DFT results

Crystal	Space group	Case	Functional	Computed widest DOS gap near the Fermi level E_F [eV]	Computed E_gap (HOMO-LUMO) [eV]
Pb6SSe2Te3	P1	neutral Pb vacancy (next to 2 Se and 4 Te), 24-atom cell	LDA	0.509	0.000